Within rev-vdW-DF2//r2SCAN+rVV10, the etch step (*O)3Si(CF3) + HCl(g) → (*O)2SiCl(CF3) + *OH (HCl breaking the Si-O back bond) on α-cristobalite SiO2 cut along the (101) plane and hydroxylated to 4.9 Q³ Si–OH groups per nm² (periodic slab with a lateral area of 1.63 nm²) (remark: not checked against measurements) is found to have a reactant adsorption energy (negative if bound) of -0.37 eV, a product energy minus the sum of the isolated reactant energies of 0.30 eV and a reaction energy at the most favourable site found (product relative to separated reactants) of 0.09 eV. The etch step (*Si)2(*SiBr)SiBr + HF(g) → (*Si)2(*SiBr)SiF + HBr(g) (HF replacing Br) on Si(100)(2×1) with two Br atoms per dimer (one on each Si) (periodic slab with a lateral area of 1.18 nm²) was studied in r2SCAN+rVV10 (remark: not checked against measurements), where its reactant adsorption energy (negative if bound) equals -0.25 eV, its ΣE(isolated products) − ΣE(isolated reactants) equals -0.17 eV, its E(adsorbed products) − E(separated reactants) equals -0.37 eV and its energy required to desorb the volatile reaction product equals 0.21 eV. Within HSE06-D3(BJ)//r2SCAN+rVV10, the etch step Cl2(g) → Cl (on a further Ge) + Cl (on a further Si), with the surface's Ge-Si parted (the first reaction of Cl2 near the Ge-Si dimer bond of (*Si)2(*SiH)GeH) on Si0.5Ge0.5(100)-(2×1) with its dimer atoms each bearing one H (initial bond lengths at one Ge site: Ge–H 1.54 Å, Ge–Si 2.40, 2.41, 2.44 Å, cell area 1.22 nm²) (remark: not checked against measurements; one random arrangement of the alloy) is found to have an adsorption energy before reaction (negative if bound) of -0.26 eV and a reaction energy with the separated reactants as the zero of energy of -3.24 eV.